compound  symmetry  case  method  remark  result
Ag7Cu  P-1  -  LDA  doubtful: the k-mesh, or the interpolation on it, may be too coarse  average DOS within approximately ±0.4 eV of the Fermi level 0.249 states/eV per atom
cubic perovskite barium zirconium oxide  -  Si(O) defect, with 4.17% silicon  r2SCAN  doubtful  max. atomic spin moment ms 0.728 Bohr magnetons
HfWZn4  F-43m  -  LDA  doubtful: the average over energy may be far from the value at the Fermi level itself, and can even change the other way  average DOS within approximately ±0.4 eV of the Fermi level 0.652 states/eV per atom
ordered In0.125Ga0.75Al0.125P  P1, triclinic  V(P)^× defect (site 6 of 8), 32-atom simulation cell  r2SCAN  -  average outward breathing displacement of the defect's nearest neighbours -0.192 Å; max. displacement of host atoms 0.662 Å
RbPd2F5  Imma, orthorhombic  V(Rb)^× defect, 32 atoms per supercell, pure elements as reference  HSE06  doubtful: it includes the strain energy of another functional's geometry  E_form 4.00 eV
Ga3Al3P4As2  Pm, monoclinic  Sn(As) defect (next to 1 Al and 3 Ga), site fraction 1/4  r²SCAN+D3(BJ)-ATM  doubtful  net spin magnetic moment per cell 0.111 Bohr magnetons; max. atomic spin moment ms 0.021 Bohr magnetons
SrTi3O7  P2_1/m, monoclinic  -  PBEsol  -  onset energy of strong light absorption (abs. coeff. 10/μm) 3.376 eV; reflectance at 589 nm 19.57 %; n at 589 nm 2.587; k at 589 nm 0.000; n at 193 nm 2.160
Ga7P4As2Sb  Cm, monoclinic  V(P)^× defect (site 2 of 4), 42 atoms per supercell, pure elements as reference  r²SCAN+rVV10  doubtful: it includes the strain energy of another functional's geometry  E_form 2.38 eV